DFT results

Q: What does r²SCAN+rVV10 give for the initially clean wurtzite ZnO(10-10) surface after adsorption of 3.0 HCl molecules per nm² (lateral cell area of 1.34 nm²) (remark: from a provisional projection)?
A: The mean ICOHP of the intact O–Zn back bonds before modification, for surface O bonded to 1 H of the added atoms is -2.56 eV and the ⟨ICOHP⟩ of intact O–Zn backbonds, after modification, surface O with 1 added H is -1.63 eV.

Q: What does r²SCAN+rVV10 give for initially bare amorphous InGaZnO4, after adsorbing 12.0 HF per nm² (1.16 nm² cell) (remark: a rebuilt layer, which a real surface needn't reach; from a provisional projection; one patch of a glass that a learned potential made)?
A: The initial mean ICOHP of the O–Zn back bonds that survive modification, for surface O that ends up lifted and bonded to 2 added H is -2.26 eV and the average ICOHP of the intact O–Zn back bonds after modification for a lifted surface O atom bonded to 2 added H is -1.95 eV.